Si substituting for Ir at the Σ5 (310)[001] symmetric tilt grain boundary in CsCl-type IrAl, substituting on the most open Ir site, one solute atom per 0.85 nm² by r2SCAN (remark: not checked against measurements; the solute relaxes over 1 Å off that site) => bulk-to-segregation-site energy difference for the solute, substitutional in bulk IrAl as reference (negative = exothermic segregation) -2.59 eV